Formula & Space group & Method & Remark & ΔE_mix vs. R-3m Ca2Mg3Ga and R-3m Sr2Mg3Ga [meV/atom] \\
\hline
ordered Sr0.5Ca1.5Mg3Ga & #160 & SCAN & doubtful: it includes the strain energy of another functional's geometry & 3.064 \\